Relaxed structures from a DFT study of N on O's site near the interface of amorphous HfO2 on amorphous InGaZn4O7

They can include metastable forms and reference structures, such as a clean host or a free molecule. Learned potentials proposed many of the starting structures, and made any amorphous part.

A periodic cell (Ga11Hf40In11NO156Zn44, charge +4, net moment 1 μB), relaxed in HSE06:
263
Lattice="11 0 0 0 11 0 0 0 26.5684" pbc="T T T"
O 1.196 0.247 0.02
O 4.341 8.48 0.096
O 0.091 6.879 0.268
O 2.989 6.253 0.64
O 6.811 8.848 0.836
Zn 7.242 6.953 0.94
O 9.714 9.183 0.871
In 1.417 2.098 1.002
O 6.2 5.355 1.279
Zn 5.782 1.612 1.377
Zn 2.964 8.123 1.424
Zn 0.209 10.326 1.377
In 8.067 10.4 1.463
O 1.268 4.129 1.595
O 5.027 10.777 1.569
Zn 10.09 7.246 1.812
Zn 4.434 5.728 1.932
O 10.828 1.245 2.19
O 7.781 1.236 2.324
O 1.695 9.268 2.312
Zn 5.654 9.034 2.476
O 5.34 3.083 2.556
Zn 3.351 10.777 2.557
O 2.577 1.528 2.685
Zn 6.909 4.155 2.696
O 8.431 6.952 2.7
O 8.873 3.871 2.787
O 4.413 7.623 2.806
Ga 9.285 2.093 2.861
Zn 1.506 4.999 3.264
O 0.246 6.515 3.355
O 3.481 5.277 3.622
O 7.109 9.764 3.578
Ga 0.841 8.247 3.699
In 3.741 2.983 3.795
Zn 0.943 1.623 3.941
O 10.282 9.175 3.941
In 9.034 5.502 4.118
Zn 8.39 8.427 4.109
O 4.067 10.325 4.336
Ga 3.808 6.957 4.426
O 1.747 3.349 4.491
O 9.953 1.651 4.613
Zn 5.914 10.97 4.594
O 7.059 4.797 4.658
O 2.315 8.117 4.811
Zn 10.114 10.736 5.017
O 5.072 1.902 5.082
O 1.299 0.053 5.422
Zn 6.426 3.2 5.513
Ga 2.772 9.823 5.471
O 8.397 7.172 5.687
O 10.058 4.678 5.771
O 4.83 7.18 5.92
Zn 1.024 4.324 6.014
Zn 6.329 5.952 6.115
Zn 9.592 2.775 6.173
N 0.227 7.488 6.345
O 8.88 10.381 6.408
O 2.272 5.663 6.514
O 6.114 10.884 6.588
Zn 4.743 1.328 6.913
O 7.8 2.383 6.905
O 5.29 4.22 6.871
O 0.626 8.333 6.986
Ga 1.252 0.956 7.052
O 0.411 2.576 7.069
Zn 8.288 8.687 7.088
Zn 3.21 7.24 7.204
O 3.237 9.29 7.213
Ga 7.744 0.529 7.282
In 9.401 6.023 7.285
Zn 3.552 4.596 7.425
Zn 5.252 9.341 7.437
O 2.986 1.036 7.693
O 7.448 5.458 7.837
O 6.72 8.397 8.265
O 9.413 7.806 8.428
O 0.865 10.707 8.411
In 6.571 3.623 8.507
O 5.328 1.99 8.661
O 10.509 5.063 8.721
Zn 0.609 3.513 8.857
Ga 2.812 10.376 8.879
O 8.101 0.133 9.031
O 2.561 3.96 9.021
O 3.762 6.845 8.981
O 4.726 10.225 9.263
Zn 3.432 2.292 9.396
In 6.718 6.53 9.471
In 10.276 8.837 9.921
Ga 0.59 0.617 10.021
O 10.711 2.178 9.958
O 5.43 4.884 10.018
Zn 4.211 8.37 10.106
In 6.954 9.596 10.104
Zn 5.397 0.875 10.263
Ga 10.248 5.84 10.331
O 2.403 0.804 10.386
O 7.46 3.208 10.434
In 3.399 5.43 10.436
O 2.492 9.223 10.445
Zn 8.293 1.469 10.47
O 0.325 7.244 10.7
O 8.412 6.125 10.767
O 5.974 7.842 10.831
O 10.825 10.408 11.097
O 4.33 2.243 11.244
O 6.876 0.3 11.349
O 8.596 8.956 11.28
Zn 5.739 3.556 11.486
O 10.451 4.516 11.623
Zn 8.449 4.357 11.653
Zn 1.793 7.935 11.828
Zn 10.73 2.606 11.88
O 2.309 4.565 12.005
O 3.634 6.901 12.125
O 4.911 9.704 12.084
In 3.124 10.676 12.097
Zn 9.177 10.573 12.243
Zn 2.76 2.661 12.298
O 9.107 1.578 12.365
Zn 8.187 7.383 12.375
Ga 5.062 7.979 12.687
O 1.087 1.752 12.951
Zn 0.602 5.302 12.99
O 5.155 4.17 13.233
Zn 6.098 10.979 13.166
O 6.528 7.145 13.441
O 2.012 9.492 13.434
O 8.193 4.157 13.539
O 1.166 7.059 13.499
Zn 3.47 5.202 13.55
O 4.102 0.643 13.749
O 9.377 6.692 13.774
Zn 0.682 10.926 13.76
Ga 8.335 2.333 13.926
O 9.997 9.966 13.908
O 6.591 1.811 13.966
Zn 6.512 5.206 14.007
Zn 10.581 8.098 14.212
O 2.949 3.131 14.272
O 7.094 9.759 14.365
O 10.933 4.205 14.539
O 4.473 8.396 14.538
Hf 4.843 2.432 14.746
Hf 2.443 7.909 14.916
Hf 1.163 2.668 14.994
O 9.45 1.631 15.241
Hf 9.261 5.285 15.222
O 2.978 5.992 15.31
Zn 4.214 10.346 15.292
O 1.19 0.714 15.478
Hf 6.542 7.983 15.486
Hf 8.703 10.383 15.499
O 7.272 6.014 15.609
O 0.664 8.214 15.927
O 4.996 4.05 16.005
O 8.122 3.845 16.154
O 8.44 8.454 16.154
O 4.73 1.093 16.263
O 2.946 9.277 16.541
O 7.534 0.622 16.579
O 1.841 3.449 16.722
O 5.716 9.367 16.84
O 10.215 10.106 16.831
O 9.8 6.136 16.926
O 5.358 6.804 16.924
Hf 3.31 4.921 17.07
Hf 1.26 10.433 17.053
Hf 8.724 2.224 17.208
Hf 6.564 4.871 17.31
Hf 10.225 8.043 17.477
Hf 5.819 0.286 17.726
O 10.203 3.659 17.976
Hf 4.392 8.13 18.041
O 1.865 0.929 18.127
O 2.921 6.597 18.221
O 10.123 1.192 18.339
O 7.188 3.004 18.281
O 4.822 4.534 18.428
Hf 0.849 2.548 18.541
O 7.639 6.014 18.643
O 0.701 9.227 18.644
O 8.868 8.745 18.9
O 4.542 10.082 18.896
O 7.393 0.383 19.043
O 0.095 6.702 19.03
O 2.267 4.078 19.119
Hf 9.502 5.244 19.105
O 5.08 1.681 19.226
Hf 9.242 10.738 19.554
O 5.509 7.614 19.691
Hf 4.183 3.479 20.022
Hf 1.687 5.862 20.059
Hf 7.603 7.786 20.162
Hf 7.127 2.141 20.275
O 8.556 3.769 20.339
O 0.582 2.245 20.511
Hf 4.319 0.176 20.558
Hf 1.157 9.176 20.568
O 10.85 4.807 20.67
O 2.345 10.746 20.674
O 8.872 1.26 20.818
O 2.59 7.718 20.752
O 8.871 6.51 20.86
O 10.706 10.511 20.998
O 5.867 3.573 21.097
O 3.551 5.189 21.105
O 3.39 1.978 21.194
O 8.231 9.619 21.223
O 6.108 0.659 21.428
Hf 9.889 2.862 21.526
Hf 4.635 7.435 21.585
O 4.662 9.537 21.807
O 10.907 8.046 21.897
Hf 1.602 1.2 21.951
O 6.635 8.038 22.051
O 1.344 5.922 22.223
Hf 10.124 5.998 22.382
O 5.706 5.949 22.599
Hf 6.581 10.113 22.61
O 7.851 2.621 22.721
Hf 9.855 9.891 22.815
O 10.787 1.366 22.939
O 1.719 3.224 22.942
O 1.489 9.742 22.858
Hf 6.516 4.123 22.98
Hf 2.932 4.705 23.036
O 10.224 4.069 23.135
O 8.17 5.542 23.349
O 3.528 7.156 23.3
Hf 1.518 7.721 23.288
O 8.266 10.924 23.527
O 4.579 3.536 23.649
O 8.769 8.29 23.735
O 2.441 1.002 23.831
Hf 6.998 7.138 23.96
O 5.777 0.721 24.144
O 10.914 6.809 24.193
O 6.043 8.955 24.42
Hf 0.146 2.824 24.48
Hf 7.823 1.546 24.668
Hf 4.181 1.755 24.703
O 10.749 9.681 24.695
O 2.419 5.517 24.832
Hf 1.846 10.39 24.922
O 7.173 3.587 25.028
O 2.175 8.397 25.126
Zn 8.752 4.831 25.19
O 5.587 6.132 25.219
O 9.614 1.863 25.318
Hf 3.806 7.028 25.415
Hf 9.912 8.012 25.506
O 3.747 10.903 25.622
O 10.511 4.391 25.707
O 1.742 3.05 25.762
O 8.259 6.772 25.807
Hf 5.528 10.058 26.07
Zn 5.772 4.296 26.22
O 7.155 0.387 26.331
O 4.869 2.55 26.376
Hf 1.187 5.175 26.466

A periodic cell (Ga11Hf40In11NO156Zn44, charge +3, net moment 2 μB), relaxed in HSE06:
263
Lattice="11 0 0 0 11 0 0 0 26.5684" pbc="T T T"
O 1.22 0.174 0.071
O 4.27 8.428 0.17
O 0.084 6.863 0.273
O 2.959 6.201 0.682
O 6.747 8.776 0.916
O 9.682 9.159 0.87
In 1.398 2.054 1.022
Zn 7.261 6.903 0.981
O 6.176 5.33 1.305
Zn 5.749 1.551 1.363
Zn 0.186 10.285 1.437
Zn 2.909 8.042 1.539
In 8.012 10.329 1.524
O 1.206 4.09 1.615
O 4.989 10.72 1.604
Zn 10.124 7.296 1.838
Zn 4.446 5.761 2.026
O 10.822 1.195 2.205
O 7.771 1.174 2.364
O 1.652 9.232 2.394
O 5.352 3.01 2.549
Zn 5.564 8.937 2.585
Zn 3.297 10.728 2.573
O 2.571 1.503 2.692
O 8.895 3.814 2.716
Zn 6.914 4.091 2.69
O 8.46 6.919 2.699
Ga 9.28 2.038 2.874
O 4.281 7.568 2.963
Zn 1.521 4.962 3.265
O 0.255 6.498 3.387
O 7.066 9.717 3.583
O 3.497 5.19 3.653
In 3.76 2.944 3.811
Ga 0.783 8.235 3.833
O 10.218 9.189 3.891
Zn 0.935 1.609 3.96
In 9.101 5.428 4.051
Zn 8.352 8.383 4.134
O 4.051 10.348 4.354
O 1.758 3.317 4.495
Zn 5.916 0.009 4.563
O 9.952 1.632 4.629
O 7.136 4.749 4.605
Ga 3.671 6.808 4.674
O 2.246 8.147 4.942
O 5.107 1.902 5.106
Zn 10.115 10.704 5.062
O 1.283 0.082 5.442
Zn 6.441 3.224 5.542
Ga 2.753 9.861 5.492
O 10.147 4.694 5.728
O 8.259 7.162 5.694
O 4.991 7.298 5.862
Zn 1.153 4.372 6.005
Zn 6.482 6.027 6.032
Zn 9.625 2.802 6.176
O 2.489 5.78 6.235
N 10.955 7.74 6.526
O 8.891 10.353 6.45
O 6.113 10.784 6.554
O 5.39 4.376 6.831
Zn 4.8 1.231 6.924
O 7.829 2.356 6.882
Zn 5.264 8.958 6.96
Ga 1.275 1.016 7.061
O 0.458 2.647 7.058
Zn 8.262 8.67 7.103
In 9.519 6.097 7.209
O 3.262 9.346 7.228
Ga 7.717 0.501 7.274
Zn 2.493 7.43 7.342
Zn 3.758 5.027 7.52
O 0.645 8.163 7.462
O 3.019 1.098 7.688
O 7.621 5.431 7.839
O 6.629 8.434 8.223
O 0.919 10.772 8.411
In 6.615 3.697 8.469
O 5.385 2.055 8.598
O 9.139 7.72 8.606
O 10.639 5.178 8.692
Zn 0.667 3.58 8.847
O 3.547 6.763 8.826
O 2.61 4.07 8.929
Ga 2.896 10.444 8.859
O 8.089 0.137 9.034
Zn 3.459 2.393 9.272
In 6.966 6.631 9.409
O 4.746 10.328 9.359
Zn 4.239 8.298 9.835
O 10.799 2.227 9.94
O 5.485 5.013 9.941
In 10.186 8.893 9.869
Ga 0.643 0.645 10.024
In 6.807 9.678 10.082
Zn 5.376 1.021 10.258
Ga 10.276 5.896 10.312
O 2.453 0.824 10.409
O 7.485 3.263 10.422
In 3.435 5.425 10.444
O 2.583 9.183 10.397
Zn 8.258 1.494 10.451
O 0.274 7.349 10.711
O 5.908 7.816 10.724
O 8.463 6.148 10.841
O 4.311 2.438 11.129
O 10.824 10.426 11.054
O 6.836 0.405 11.338
O 8.506 9.035 11.27
Zn 5.764 3.686 11.422
O 10.489 4.553 11.597
Zn 8.494 4.37 11.657
Zn 10.751 2.64 11.849
Zn 1.807 7.946 11.773
O 2.314 4.564 12.001
In 3.23 10.602 12.002
O 3.645 6.874 12.124
O 5.039 9.695 12.136
Zn 9.199 10.6 12.222
O 9.126 1.604 12.34
Zn 2.767 2.635 12.267
Zn 8.237 7.45 12.386
Ga 5.105 7.941 12.589
O 1.079 1.789 12.954
Zn 0.636 5.314 12.979
Zn 6.165 0.003 13.16
O 5.192 4.178 13.22
O 6.559 7.152 13.403
O 2.08 9.515 13.405
O 8.234 4.171 13.545
Zn 3.484 5.186 13.539
O 1.191 7.085 13.467
O 4.113 0.703 13.644
Zn 0.744 10.943 13.713
O 9.398 6.729 13.792
Ga 8.369 2.345 13.909
O 10.037 9.997 13.892
O 6.631 1.816 13.999
Zn 6.549 5.226 13.978
Zn 10.622 8.126 14.195
O 2.961 3.147 14.262
O 7.129 9.769 14.378
O 10.958 4.235 14.543
O 4.509 8.4 14.523
Hf 4.86 2.437 14.716
Hf 2.482 7.91 14.883
Hf 1.178 2.68 14.985
O 9.473 1.653 15.24
Hf 9.282 5.307 15.218
Zn 4.187 10.362 15.17
O 2.99 5.993 15.301
O 1.228 0.715 15.458
Hf 6.555 7.999 15.467
Hf 8.741 10.389 15.495
O 7.279 6.032 15.596
O 0.698 8.225 15.91
O 4.998 4.033 16.003
O 8.474 8.463 16.148
O 4.741 1.04 16.197
O 8.134 3.877 16.165
O 2.984 9.28 16.504
O 7.56 0.611 16.588
O 1.851 3.454 16.728
O 10.249 10.116 16.838
O 9.815 6.144 16.933
O 5.344 6.773 16.911
O 5.774 9.325 16.883
Hf 1.295 10.422 17.024
Hf 3.317 4.928 17.063
Hf 8.728 2.237 17.192
Hf 6.56 4.878 17.294
Hf 10.249 8.048 17.471
Hf 5.812 0.258 17.698
O 10.206 3.665 17.976
Hf 4.402 8.117 18.032
O 1.844 0.924 18.124
O 2.923 6.593 18.236
O 7.173 2.979 18.262
O 10.087 1.203 18.357
O 4.817 4.522 18.429
Hf 0.837 2.543 18.551
O 7.633 6.006 18.634
O 0.759 9.198 18.614
O 8.891 8.73 18.91
O 4.51 10.074 18.875
O 7.35 0.343 19.049
O 0.093 6.702 19.045
O 2.25 4.064 19.144
Hf 9.494 5.247 19.104
O 5.057 1.67 19.208
Hf 9.21 10.735 19.552
O 5.5 7.609 19.703
Hf 4.169 3.471 20.022
Hf 1.67 5.845 20.081
Hf 7.102 2.128 20.244
Hf 7.596 7.793 20.176
O 8.539 3.752 20.326
Hf 4.302 0.161 20.545
O 0.562 2.231 20.52
Hf 1.133 9.166 20.55
O 10.829 4.801 20.672
O 2.328 10.73 20.685
O 8.834 1.247 20.823
O 2.555 7.706 20.816
O 8.845 6.497 20.869
O 10.677 10.488 20.982
O 5.856 3.547 21.103
O 3.547 5.181 21.115
O 3.376 1.962 21.191
O 8.206 9.607 21.224
O 6.091 0.641 21.409
Hf 9.859 2.846 21.529
Hf 4.626 7.414 21.601
O 4.641 9.525 21.812
O 10.889 8.026 21.883
Hf 1.589 1.188 21.966
O 6.615 8.033 22.073
O 1.326 5.888 22.235
Hf 10.102 5.99 22.398
O 5.708 5.929 22.607
Hf 6.558 10.117 22.624
O 7.861 2.613 22.753
Hf 9.857 9.867 22.825
O 10.769 1.351 22.94
O 1.426 9.743 22.862
O 1.714 3.201 22.96
Hf 6.507 4.096 22.994
O 10.214 4.058 23.128
Hf 2.925 4.689 23.054
O 3.519 7.101 23.315
Hf 1.521 7.71 23.256
O 8.156 5.525 23.37
O 8.261 10.901 23.539
O 4.567 3.518 23.651
O 8.766 8.262 23.734
O 2.428 0.975 23.844
Hf 6.974 7.126 23.978
O 5.788 0.745 24.083
O 10.922 6.811 24.186
Hf 0.115 2.814 24.486
O 6.032 8.945 24.455
Hf 7.8 1.514 24.691
Hf 4.188 1.716 24.689
O 10.727 9.674 24.719
O 2.408 5.466 24.864
Hf 1.831 10.365 24.941
O 7.145 3.565 25.053
O 2.174 8.376 25.097
Zn 8.714 4.815 25.214
O 5.557 6.121 25.236
O 9.597 1.839 25.332
Hf 3.763 6.987 25.459
Hf 9.905 7.992 25.513
O 3.763 10.857 25.599
O 10.481 4.388 25.7
O 1.687 3.015 25.786
O 8.239 6.764 25.819
Hf 5.489 9.971 26.155
Zn 5.736 4.274 26.25
O 7.099 0.342 26.359
O 4.841 2.518 26.367
Hf 1.16 5.139 26.493

A periodic cell (Ga11Hf40In11NO156Zn44, charge +3, net moment 2 μB), relaxed in HSE06:
263
Lattice="11 0 0 0 11 0 0 0 26.5684" pbc="T T T"
O 4.37 8.561 0.082
O 10.957 7.036 0.484
O 2.957 6.413 0.613
In 1.566 2.358 0.925
O 6.774 8.899 0.877
O 9.733 9.415 0.857
Zn 7.292 7.016 1.018
Zn 0.224 10.673 1.078
O 6.17 5.449 1.323
Zn 2.849 8.303 1.35
Zn 5.864 1.696 1.452
O 1.354 4.351 1.471
In 7.996 10.435 1.502
O 5.108 10.882 1.545
O 1.819 9.807 1.769
Zn 4.391 5.899 1.91
O 10.927 1.456 2.055
Zn 10.147 7.812 2.078
O 7.819 1.301 2.293
Zn 3.324 10.9 2.353
Zn 5.558 9.097 2.453
O 2.64 1.707 2.593
O 5.411 3.112 2.664
O 8.89 3.924 2.689
Zn 6.915 4.254 2.703
O 8.456 7.052 2.729
Ga 9.334 2.165 2.772
O 4.282 7.728 2.814
Zn 1.531 4.992 3.25
O 3.498 5.328 3.612
O 0.132 6.335 3.617
O 7.046 9.824 3.583
In 3.774 3.057 3.834
Zn 0.981 1.645 3.852
O 10.246 9.022 3.93
In 9.101 5.494 4.044
Zn 8.165 8.407 4.187
O 3.997 10.423 4.217
O 9.971 1.625 4.512
O 1.747 3.366 4.466
Ga 3.772 6.997 4.461
Zn 5.834 0.052 4.552
O 7.13 4.812 4.646
Ga 0.468 7.828 4.591
O 2.248 8.166 4.781
Zn 10.091 10.702 4.931
O 5.061 1.929 5.129
O 1.245 0.081 5.372
Ga 2.732 9.891 5.359
Zn 6.428 3.239 5.504
O 8.279 7.177 5.729
O 10.055 4.658 5.776
O 4.927 7.336 5.85
Zn 1.042 4.339 6.002
Zn 9.589 2.743 6.108
Zn 6.411 6.028 6.073
O 2.341 5.706 6.34
O 8.883 10.354 6.363
N 0.034 7.66 6.527
O 6.081 10.791 6.54
O 7.796 2.337 6.842
O 5.338 4.346 6.833
Zn 4.755 1.239 6.928
Ga 1.238 0.96 7.024
O 0.402 2.581 7.035
Zn 5.253 9.021 7.041
Zn 8.297 8.687 7.125
O 3.223 9.344 7.12
Ga 7.705 0.485 7.226
In 9.435 6.022 7.265
Zn 2.748 7.372 7.263
O 0.747 8.04 7.439
Zn 3.637 4.844 7.464
O 2.973 1.062 7.675
O 7.527 5.42 7.858
O 6.657 8.386 8.221
O 0.883 10.709 8.379
In 6.562 3.65 8.476
O 5.33 2.019 8.62
O 9.232 7.728 8.555
O 10.576 5.104 8.718
Zn 0.623 3.514 8.826
Ga 2.858 10.393 8.825
O 3.625 6.765 8.861
O 8.07 0.112 8.986
O 2.572 4.006 8.964
Zn 3.411 2.325 9.332
O 4.725 10.249 9.274
In 6.86 6.559 9.456
O 10.756 2.169 9.936
Zn 4.212 8.305 9.925
In 10.211 8.82 9.93
Ga 0.612 0.592 9.994
O 5.452 4.937 9.986
In 6.846 9.623 10.054
Zn 5.356 0.92 10.238
Ga 10.266 5.827 10.344
O 2.421 0.786 10.381
Zn 8.254 1.452 10.437
O 7.465 3.215 10.416
In 3.409 5.41 10.435
O 2.533 9.178 10.398
O 0.29 7.264 10.742
O 8.442 6.108 10.828
O 5.916 7.811 10.758
O 10.81 10.397 11.064
O 4.308 2.315 11.183
O 6.837 0.335 11.314
O 8.517 8.981 11.276
Zn 5.742 3.595 11.449
O 10.467 4.492 11.625
Zn 8.465 4.323 11.666
Zn 1.808 7.92 11.812
Zn 10.738 2.575 11.855
O 2.314 4.537 12.007
In 3.178 10.612 12.041
O 3.637 6.862 12.114
O 4.979 9.68 12.109
Zn 9.177 10.562 12.238
O 9.102 1.563 12.348
Zn 2.76 2.622 12.294
Zn 8.217 7.398 12.398
Ga 5.081 7.936 12.631
O 1.08 1.738 12.958
Zn 0.621 5.272 12.998
O 5.178 4.143 13.231
Zn 6.136 10.964 13.153
O 6.542 7.12 13.42
O 2.043 9.463 13.399
Zn 3.482 5.165 13.544
O 1.188 7.034 13.499
O 8.216 4.133 13.557
O 4.111 0.635 13.713
Zn 0.724 10.899 13.743
O 9.391 6.687 13.8
Ga 8.357 2.308 13.93
O 10.021 9.953 13.901
O 6.615 1.778 13.992
Zn 6.532 5.185 14.008
Zn 10.614 8.083 14.217
O 2.956 3.104 14.279
O 7.129 9.744 14.371
O 4.495 8.361 14.525
O 10.947 4.188 14.555
Hf 4.856 2.403 14.743
Hf 2.473 7.874 14.912
Hf 1.167 2.635 15
Hf 9.278 5.27 15.241
O 9.465 1.614 15.255
O 3.002 5.959 15.306
Zn 4.233 10.32 15.26
O 1.215 0.673 15.478
Hf 6.559 7.967 15.48
Hf 8.735 10.367 15.507
O 7.287 5.994 15.612
O 0.69 8.192 15.93
O 5.014 4.014 16.014
O 8.136 3.835 16.186
O 8.46 8.437 16.167
O 4.752 1.05 16.254
O 2.974 9.251 16.527
O 7.563 0.59 16.609
O 1.838 3.408 16.735
O 5.739 9.335 16.84
O 10.242 10.078 16.84
O 9.836 6.114 16.944
O 5.4 6.773 16.942
Hf 3.309 4.884 17.073
Hf 1.287 10.389 17.052
Hf 8.723 2.211 17.242
Hf 6.572 4.848 17.332
Hf 10.237 8.017 17.489
Hf 5.838 0.253 17.733
O 10.21 3.639 18.019
O 1.856 0.889 18.143
Hf 4.417 8.084 18.055
O 2.944 6.562 18.189
O 7.201 2.984 18.323
O 10.112 1.164 18.364
O 4.811 4.491 18.442
Hf 0.839 2.506 18.569
O 0.728 9.165 18.637
O 7.664 5.971 18.678
O 8.896 8.708 18.933
O 4.57 10.044 18.892
O 7.4 0.358 19.084
O 2.246 4.04 19.135
O 0.105 6.67 19.11
O 5.094 1.637 19.239
Hf 9.507 5.205 19.174
Hf 9.244 10.711 19.584
O 5.533 7.585 19.713
Hf 4.164 3.417 20.029
Hf 1.676 5.781 20.134
Hf 7.619 7.759 20.213
Hf 7.137 2.104 20.351
O 8.595 3.714 20.38
O 0.548 2.186 20.54
Hf 4.324 0.131 20.553
Hf 1.145 9.029 20.564
O 2.364 10.581 20.636
O 2.616 7.619 20.719
O 10.848 4.767 20.767
O 8.896 1.203 20.881
O 8.877 6.469 20.925
O 10.762 10.453 21.005
O 3.31 1.887 21.115
O 5.839 3.549 21.096
O 3.479 5.058 21.186
O 8.249 9.586 21.242
O 6.088 0.628 21.473
Hf 9.892 2.82 21.616
Hf 4.64 7.422 21.619
O 4.669 9.502 21.801
Hf 1.569 1.016 21.877
O 10.914 7.986 21.998
O 6.648 8.013 22.085
O 1.33 5.9 22.311
Hf 10.1 5.957 22.484
O 5.684 5.937 22.613
O 7.773 2.599 22.657
Hf 6.535 10.061 22.659
Hf 9.838 9.891 22.825
O 1.536 9.68 22.891
O 10.811 1.185 22.995
O 1.642 3.136 22.96
Hf 6.454 4.122 22.994
Hf 2.844 4.617 23.106
O 10.224 3.99 23.241
O 3.536 7.301 23.327
O 8.18 5.495 23.418
Hf 1.498 7.678 23.415
O 8.226 10.896 23.538
O 2.499 0.919 23.708
O 4.535 3.506 23.657
O 8.806 8.254 23.717
Hf 7.049 7.114 24.044
O 5.664 0.623 24.254
O 10.908 6.725 24.403
O 6.012 8.92 24.448
Hf 7.673 1.495 24.65
Hf 0.397 2.486 24.587
O 10.743 9.661 24.689
O 2.401 5.649 24.814
Hf 4.027 1.87 24.878
Zn 9.033 4.177 24.911
Hf 1.813 10.42 24.88
O 7.113 3.561 24.968
O 9.453 2.087 25.154
O 5.581 6.106 25.232
O 2.123 8.424 25.226
Hf 3.872 7.12 25.408
O 2.29 2.878 25.607
Hf 9.843 8.06 25.581
O 3.597 0.001 25.784
O 10.862 4.132 25.756
O 8.173 6.985 25.847
O 0.811 0.799 26.042
Hf 5.491 10.162 26.049
O 7.215 0.356 26.305
Zn 5.859 4.359 26.26
O 5.04 2.574 26.435
Hf 1.098 5.529 26.429
